Simulation summary

Te-substituted Si3Ge (P-4m2, 2.08% of Si atoms replaced, dopant density 7.5×10²⁰ cm⁻³), ordered alloy, periodic array of neutral dopants, site beside 2 Si and 2 Ge, at the undoped r2SCAN lattice, site symmetry mm2, no spin-orbit coupling / r²SCAN (remark: the same calculation in HSE06 missed its lab check; another form is close in energy, and other methods may prefer it) / computed ΔE_g (undoped host, same electron density, jellium background) -0.006 eV
ZnInGaO4 (indium gallium zinc oxide) (#160), Be_Zn, atoms exchanged with reservoirs of the pure elements / r2SCAN with HSE06 band edges (remark: not checked against measurements) / defect formation energy at mid-gap -1.75 eV / most stable charge state with the Fermi level at midgap 0.00 e
amorphous In-Ga-Zn oxide (In:Ga:Zn = 4:2:3), H atom (neighbours Zn at 1.76 Å (which has 4 O), In at 1.87 Å (5 O); nearest O at 2.61 and 2.64 Å) at interstitial H (charge -1; as H on metal; nearest metals Zn at 1.8 Å, In at 1.9 Å, Zn at 3.0 Å, Zn at 3.1 Å and In at 3.2 Å) / HSE06 on r2SCAN geometries (remark: such values missed their lab check, which had only other elements; a learned potential made the glass; usually not the lowest form at this charge) / ²H quadrupole coupling constant C_Q 0.067 MHz / electric field gradient asymmetry parameter 0.09
dissociation of adsorbed cyclo[C(CHCH2)CHCHCHCHCH] into cyclo[C(CHCH)CHCHCHCHCH]* and H* on Mo(110) / rev-vdW-DF2 / C-H bond length in the transition state (breaking bond) 1.67 angstrom / absolute value of the transition-state imaginary frequency, frozen slab 888 cm-1 / Bader charge on the adsorbate in the transition state (net) -1.63 e / zero-point energy correction to the forward activation energy -0.15 eV
ε1-Cu3Ge (Pmmn), with the a axis shorter than b / TASK (remark: not checked against measurements) / resistivity–mean free path product for transport along a, constant-λ approximation 8.63 ×10⁻¹⁶ Ω m² / b-axis ρ₀λ figure of merit in the constant-mean-free-path approximation 9.22 ×10⁻¹⁶ Ω m² / ρλ along the c axis at constant λ 10.8 ×10⁻¹⁶ Ω m² / ρλ averaged over directions at constant λ 9.48 ×10⁻¹⁶ Ω m²
N occupying the oxygen site in amorphous 2:1:3 In-Ga-Zn oxide, at an O site originally bonded to Ga at 1.86 Å, Zn at 1.95 Å, Ga at 1.95 Å, Fermi level at the conduction band minimum, against ½N2 and ½O2 / r²SCAN (remark: a learned potential made the glass; not checked against measurements, and a related check on crystals missed; one site in one model) / E^f (q = +1) 4.95 eV / E^f (q = -1) 3.83 eV
single Al adatom on Al(111) with 25% of the surface-layer atoms replaced by Co / GGA-PBEsol (remark: the same calculation in r2SCAN+rVV10 missed its lab check on metal adatoms; the adatom is partly embedded, or the surface buckles under it; the clean slab's structure differs between functionals; the added element's arrangement is assumed) / E_ads (vs. isolated atom, negative = bound) -4.555 eV
reaction of H2O2 with Si(OSiH3)2(OH)–OSiH3 (model compound for SiO2) in water that cleaves the Si–O linkage but not the reagent's O–O bond, with 3 extra explicit water molecules and 1 M etchant, via an associative route / ωB97M-V/SMD//B3LYP-D4 (remark: this method missed its lab check) / Gibbs energy of activation at 25 °C taken as the largest increase from the reactants or any preceding minimum 84.6 kJ/mol / log10 k (Eyring, per bond, k in s⁻¹, 25 °C, 1 M etchant) -2.0 / common logarithm of the per-bond second-order rate constant k_2 in L mol⁻¹ s⁻¹ (Eyring theory, 25 °C, infinite dilution) -2.0